Calculated properties

With BEEF-vdW on rescaled rev-vdW-DF2 geometries, we obtain for I substituting for one Si atom in the outermost layer of the Mo/Si-terminated tetragonal MoSi2(110) surface (I displaced from the lattice site after relaxation) (remark: the same calculation in rev-vdW-DF2 missed its lab check on pure metals) a substitutional formation energy E_f (μ_I from gaseous HI minus 1/2 H2, μ_Si from bulk solid Si) of -0.84 eV and a segregation energy relative to the equivalent site 4.5 Å below the surface (negative if this site is favored) of -5.62 eV. With PBEsol on r2SCAN+rVV10 geometries, we obtain for a Pca2_1 Hf0.5Zr0.5O2(001) ferroelectric capacitor with Si-terminated CoSi2(001) electrodes under short-circuit boundary conditions (8 cation planes thick, ordered alloy, fluorite-type CoSi2 strained to fit the film, abrupt single-domain model, polarization counted from cubic fluorite, with 1/2 O added for each outermost cation at its top interface, polarized away from the top interface) (remark: not checked against measurements; the electrode is strained by up to 5.1%; includes any change in the interface's reconstruction) a relative formation energy ΔE_f (stoichiometric interface as zero, O2 reservoir at 0 K, uncorrected) of -3.74 eV per O added. With r2SCAN+rVV10, we obtain for a surface Ti atom (bonded to 8 Si, and to C and Ru of the adsorbate; level with the adsorbate-free surface's top heavy atom; one of 2 alike) beside intact adsorbed RuCp2 on pristine C54 TiSi2(001) (surface coverage 0.64 nm⁻²) (remark: the thin slab distorts; the surface is metastable, as it has a lower form; partly dissociated, with a bond stretched by over 18%; a bond of the surface opens) a min. Ti-Si bond distance of 2.56 Å, a longest Ti–Si bond length of 3.03 Å, a r(Ti_surf–C_ads) of 2.37 Å and a r(Ti_surf–Ru_ads) of 2.65 Å. With r2SCAN meta-GGA, we obtain for an H atom (neighbours Ga at 1.69 Å (which has 3 O), Ga at 1.74 Å (3 O); nearest O at 2.60 and 2.63 Å) at an O vacancy holding one H (charge 0; as H on metal; the missing O was bonded to 2 Ga and 1 Zn; nearest metals Ga at 1.8 Å, Ga at 1.8 Å, Zn at 2.2 Å, Ga at 3.0 Å and Zn at 3.1 Å) in non-crystalline Ga-Zn oxide of metal composition Ga:Zn = 2:1 (remark: a learned potential made the glass; this form is never the stable one in HSE06) a s-projected atomic spin population (PAW sphere) of 0.000 electrons. With LAK on r2SCAN geometries, we obtain for an O atom (bonded to 2 In and 1 Ga; 3.97 Å from the defect) at an O vacancy with one H 2.3 Å away (charge -1; as H on metal; the missing O was bonded to 3 In and 1 Ga; the metals nearest to the vacant site are Ga at 1.8 Å, In at 2.1 Å, In at 2.3 Å, In at 2.7 Å and Zn at 3.0 Å) in In-Ga-Zn oxide (amorphous, 3:1:2 metal atomic ratio) (remark: such values missed their lab check; a learned potential made the glass; the structure isn't a minimum in HSE06; it may ionize in a larger cell; metals trap two of the electrons, and in HSE06 such forms are almost never as stable as charge +1) a ¹⁷O quadrupole coupling C_Q (eQV_zz/h) of 4.52 MHz. With B3LYP-D4/C-PCM, we obtain for the third transition state in the aqueous cleavage of the Si-Si bond of SiH-Si at a corner of a ten-atom cage cut from silicon and capped with H, as on a (111) face (a cluster model of silicon) by OH⁻ (3 further explicit waters, etchant at 1 mol/L, associative path; at this point: H transfer) a r(Si–Si_leaving) of 4.121 Å and an absolute value of the imaginary frequency of 972 cm⁻¹. Calculations on the gas-phase dissociative ionization e⁻ + PhNMe2 → Ph + NMe2⁺ (rearranged) + 2 e⁻ (parent molecule: N,N-dimethylaniline) with CCSD(T)//ωB97X-D3(BJ) yield a 0 K thermochemical threshold energy of 9.74 eV. Calculations on the gas-phase insertion MoBr4 + SiF2 → Mo(SiBrF2)Br3 with transition-state theory with Eckart tunneling on PBE0-D3(BJ)//ωB97X-D3(BJ) (remark: the same calculation in ωB97M-V missed its lab check on rates; in ωB97M-V at 300 °C it's limited by collisions, so only an upper bound; a lower saddle may exist; overstated, as the saddle lies below the reactants; may be far slower at low pressure) yield a log₁₀ of the rate coefficient in cm³ molecule⁻¹ s⁻¹ at 100 °C in the high-pressure limit of -9.5, a log₁₀ of the rate coefficient in cm³ molecule⁻¹ s⁻¹ at 200 °C in the high-pressure limit of -9.5, a log₁₀ of the rate coefficient in cm³ molecule⁻¹ s⁻¹ at 300 °C in the high-pressure limit of -9.4 and a log₁₀ of the rate coefficient in cm³ molecule⁻¹ s⁻¹ at 400 °C in the high-pressure limit of -9.4. With r2SCAN meta-GGA, we obtain for the C(O)–La(Hf) pair in monoclinic hafnium oxide (#14) (net charge 0, oxygen site of coordination number 4, defect symmetry C1) a C-O bond distance at the defect site of 1.413 Å and a net integrated spin magnetization of 1 μB. Calculations on hafnium diffusion via vacancies in trigonal tantalum hemicarbide (#164) (occupying the Ta lattice site, associated with a missing Ta atom) with PBEsol on r2SCAN geometries (remark: not checked against measurements; activation energies built on it missed their lab check) yield a migration energy in the (001) plane of 3.47 eV, an upper bound on the migration barrier for three-dimensional diffusion of 5.92 eV and an energy of the highest solute–vacancy exchange transition state above the lowest-energy solute–vacancy pair of 2.16 eV. Calculations on a Zn atom (bonded to 4 O; 3.23 Å from the defect) at an O vacancy with one H 4.0 Å away (charge -1; as H on metal; the missing O was bonded to 2 Ga and 2 Zn; the metals nearest to the vacant site are Ga at 1.3 Å, Zn at 1.8 Å, Zn at 2.1 Å, Zn at 3.2 Å and Zn at 3.4 Å) in non-crystalline Ga-Zn oxide of metal composition Ga:Zn = 1:1 with HSE06 on r2SCAN geometries (remark: such values missed their lab check; a learned potential made the glass; metals trap two of the electrons) yield a ⁶⁷Zn C_Q of 20.6 MHz. With binary-encounter-Bethe (BEB) theory on G0W0 levels//ωB97X-D3(BJ), we obtain for gaseous NMe3 (name: trimethylamine) (remark: this method missed its lab check) a maximum total electron-impact ionization cross section of 11.7 Å². Calculations on near-interfacial O_i defect in an a-Al2O3/a-In3GaZn2O8 stack (0.3 Å into the amorphous Al2O3 from interface 1, bonded to 3 Al at charge 0, bonded to 3 Al + 1 In at charge -2, Fermi level at the VBM of amorphous In3GaZn2O8, against O2 molecules) with HSE06 hybrid DFT (remark: one site in one model; the defect moves or rebonds away from this site; not checked against measurements) yield an E_form(q = 0) of 1.12 eV. With HSE06 hybrid DFT, we obtain for vanadium (V, which isn't a vacancy) on Si's site next to a vacancy of Si in 4H-SiC (P63mc) (4H polytype, charge -1, spin 1, on the hexagonal site of Si and the quasi-cubic site of Si, about Cs symmetry, nucleus: Si with 4 C at 1.83 to 1.90 Å, 3.7 Å from the atom with the most spin, mean of 2 alike) (remark: the isotropic part lacks core polarization) a ²⁹Si Fermi contact term of 12.0 MHz and a b(²⁹Si) (A∥ = a + 2b) of 0.10 MHz. With HSE06 ΔSCF on r2SCAN+rVV10 geometries, we obtain for a C atom (bonded to H, O and 2 C) of intact adsorbed AlMe2(OiPr) on GaAs(110) (clean surface) (surface coverage 0.74 nm⁻²) (remark: its lab check passed, but had no case like this) an E_B(C 1s) (adsorbate-free surface E_vac = 0, calibrated to one experimental line) of 291.30 eV. Calculations on Si–O bond cleavage by aqueous F⁻ in the low-k organosilicate cluster model Si(CH3)(OH)2-OSiH3 (4 extra explicit H2O, [etchant] = 1 M, associative pathway) with ωB97M-V/SMD//B3LYP-D4 (remark: this method missed its lab check) yield a free energy of the pre-reaction complex with respect to the isolated reactants at 25 °C of 14.1 kJ/mol, a G_rel of the 1st TS (forming Si–F bond, 25 °C, zero at separated reactants) of 40.0 kJ/mol, a Gibbs free energy of the intermediate (adduct) relative to the separated reactants at 25 °C of 39.1 kJ/mol, a relative free energy of TS2 at 25 °C (Si-O cleavage, separated reactants taken as zero) of 61.0 kJ/mol and a G_rel of the product complex (25 °C, reference: infinitely separated reactants) of 30.4 kJ/mol. Calculations on an O atom (bonded to 3 Ga; 2.72 Å from the defect) at an O vacancy with one H 3.7 Å away (charge -1; as H on metal; the missing O was bonded to 1 In and 2 Ga; the metals nearest to the vacant site are In at 1.5 Å, In at 2.0 Å, In at 2.4 Å, In at 3.3 Å and Ga at 3.3 Å) in amorphous In-Ga oxide (In:Ga = 1:1) with r2SCAN meta-GGA (remark: such values missed their lab check; a learned potential made the glass; it may ionize in a larger cell; metals trap two of the electrons, and in HSE06 such forms are almost never as stable as charge +1) yield a ¹⁷O quadrupole coupling C_Q (eQV_zz/h) of 5.66 MHz and an EFG asymmetry parameter η of 0.49. With PBEsol on r2SCAN+rVV10 geometries, we obtain for perovskite-phase BaZrO3 with 2 interstitial hydrogen and 1 barium vacancy for every 8 formula units (most stable configuration found, relaxed to zero stress, Pmm2, a_pc ≤ b_pc ≤ c_pc) (remark: not checked against measurements) a site-averaged aa component of the Ba Born effective charge tensor of 2.64 e, a site-averaged b-axis Born effective charge of barium of 2.72 e, an average dynamical effective charge of barium in the c direction of 2.75 e, a site-averaged aa component of the Zr Born effective charge tensor of 6.19 e, a site-averaged b-axis Born effective charge of zirconium of 6.16 e and an average dynamical effective charge of zirconium in the c direction of 5.55 e. With RPBE on r2SCAN geometries, we obtain for Y impurity in cubic ruthenium aluminide (#221) (chemical potentials bounded by the elemental phases or spontaneous vacancy formation, competing compounds not considered) (remark: the same calculation in r2SCAN missed its lab check; this route is in doubt) an equilibrium activation energy for diffusion by the Ru vacancy mechanism, relative to its most stable site (Ru-rich limit) of 4.34 eV, an activation energy for Al-vacancy-mediated diffusion at equilibrium under Ru-rich conditions, referenced to the most stable site of 4.95 eV, an activation energy for Ru-vacancy-mediated diffusion at equilibrium under Al-rich conditions, referenced to the most stable site of 2.16 eV and an equilibrium activation energy for diffusion by the Al vacancy mechanism, relative to its most stable site (Al-rich limit) of 7.85 eV. Calculations on an F atom (bonded to C; one of 6 alike) of intact adsorbed hexafluoroacetylacetone (enol) on clean (100) surface of copper (surface coverage 0.99 nm⁻²) with PBEsol ΔSCF on r2SCAN+rVV10 geometries (remark: not checked against measurements) yield a core-level F 1s binding-energy shift (relative to F bonded to C in gaseous Hhfac, a mean over 6 such atoms, after adding the adsorbate-free surface's work function) of -2.60 eV. With HSE06 on r2SCAN geometries, we obtain for a Zn atom (bonded to 4 O; 3.41 Å from the defect) at an O vacancy with one H 3.4 Å away (charge -1; as H on metal; the missing O was bonded to 3 In and 1 Zn; the metals nearest to the vacant site are In at 1.7 Å, In at 2.0 Å, In at 2.4 Å, In at 2.5 Å and Zn at 3.7 Å) in non-crystalline In-Zn oxide of metal composition In:Zn = 5:1 (remark: such values missed their lab check; a learned potential made the glass; the structure isn't a minimum in HSE06; it may ionize in a larger cell; metals trap two of the electrons, and in HSE06 such forms are almost never as stable as charge +1) a ⁶⁷Zn C_Q of 23.1 MHz. Calculations on Ir(Zn) in zinc oxide (charge 0, spin 3/2, about C3v symmetry, nucleus: Zn with 4 O at 1.96 to 1.98 Å, 3.26 Å from the atom with the most spin, mean of 6 alike) with PBEsol on HSE06 geometries (remark: the isotropic part lacks core polarization) yield an isotropic part of the zinc-67 hyperfine coupling of -0.38 MHz and an axial hyperfine parameter b(⁶⁷Zn) (where A∥ = a + 2b) of -0.28 MHz. Calculations on the band of the bend of CH bonded to two C and Hf (the 5th highest in wavenumber of 7 such; one mode per cell) at the reacting site after the step O-H* + Hf(MeCp)2Me(OMe) → O-Hf(MeCp)Me(OMe)* + MeCpH on α-cristobalite SiO2(101) with 4.9 single silanols per nm² (1.6 nm² cell) with rev-vdW-DF2 (remark: such values missed their lab check in r2SCAN+rVV10; the product may have lower forms) yield a wave number (harmonic) of 884 cm⁻¹. Calculations on the transition state of the gas-phase protolysis SiF(CH3)3 + HF → SiF2(CH3)2 + CH4 (singlet path) with ωB97X-D3(BJ) yield an absolute value of the imaginary frequency of 880 cm⁻¹, a Si–H distance for the extra bond between the two reactants of 1.80 Å, a MBO of the extra Si–H bond between the two reactants of 0.15 and a sum of Hirshfeld charges on the atoms of the first reactant of 0.12 e. Calculations on the reaction AlI3* → AlI2* + I* on Al/Ni-terminated NiAl(110) precovered with 3.0 (EtCp) per nm² (surface cell area 1.64 nm²) with rev-vdW-DF2 (remark: this method missed its lab check on clean surfaces' barriers; the saddle has no imaginary mode on a rigid slab; any barrier to entering the layer is left out) yield an E_TS relative to the gas-phase reactant of -0.47 eV. Calculations on substitutional gold complexed with an interstitial vanadium atom in silicon (lowest-energy structure taken separately for each charge) with HSE06 hybrid DFT yield a lowest principal value of the elastic dipole tensor for q = -1, E_F = E_VBM (positive = expansive) of 3.4 eV, an intermediate principal value of the elastic dipole tensor (positive = expansive) for charge state -1, Fermi level at the VBM of 3.4 eV and an elastic dipole tensor, max. principal value (q = -1, E_F at VBM, > 0 for expansion) of 10.3 eV. Calculations on gaseous SiH2(OtBu) (name: (tert-butoxo)dihydridosilicon) with binary-encounter-Bethe (BEB) theory on G0W0 levels//ωB97X-D3(BJ) (remark: not checked against measurements) yield a total electron ionization cross section at 10 eV of 0.280 Å², a total electron ionization cross section at 12 eV of 0.690 Å², a total electron ionization cross section at 15 eV of 2.25 Å², a total electron ionization cross section at 20 eV of 6.15 Å², a total electron ionization cross section at 30 eV of 11.8 Å² and a total electron ionization cross section at 50 eV of 16.3 Å². Calculations on α-Ga2O3:Cl (R-3c) with 1.04% of O replaced by Cl (6.5 × 10^20 cm^-3) (periodic neutral impurities, r2SCAN lattice of the undoped host, spin-orbit coupling neglected) with r2SCAN meta-GGA (remark: not checked against measurements) yield an E_F − E_C (rigid-band approximation, undoped host at the same electron concentration) of 0.883 eV and a g(E_F) of the undoped host in the rigid-band model at equal electron concentration of 1.3e+21 per eV per cm³. Calculations on the reaction EtCpH* → (EtCp)* + H* on Ni/Si-terminated NiSi(111) precovered with 1.9 (EtCp) per nm² (1.54 nm² cell, EtCpH: 1-ethylcyclopentadiene) with RPBE//rev-vdW-DF2 (remark: not checked against measurements) yield a reaction energy at infinite separation of the adsorbed species of -0.96 eV. Calculations on the band of the Ga-O stretch of O bonded to Al, Ga and In (mixed with the Al-O stretch of O bonded to Al, Ga and In; skeletal bend at In bonded to five O; one mode per cell) at the reacting site after the step O-H* + AlMe3 → O-AlMe2* + CH4 on a-InGaZnO4 surface at a coverage of 6.9 OH/nm² (cell area 1.2 nm²) with DFT (PBEsol) (remark: not checked against measurements; one small patch, and a learned potential made the glass; the product may have lower forms) yield a per-cell infrared absorption intensity for light polarized normal to the surface of 26 km/mol. With r2SCAN with HSE06 band edges, we obtain for Ar(i) in orthorhombic silicon carbodiimide nitride (#41) (μ_i = μ_i(pure element) for every species) (remark: a lower state may be missing; not checked against measurements) a defect formation enthalpy with the Fermi energy at midgap of 1.07 eV and a favoured charge state with the Fermi energy at the middle of the band gap of 0.00 e. With r2SCAN+rVV10 on rev-vdW-DF2 geometries, we obtain for an ordered monolayer of the thiol C11H24OS (R-SH → RS* + ½ H2, R = 11-hydroxyundecyl) on (111) face of bare iridium (surface density 3.93 molecules per nm², 1 in each cell) (remark: not checked against measurements; a thicker slab probably binds a little more strongly) a ΔE_rxn per molecule (vs uncoated surface + gas, negative if favourable) of -2.90 eV.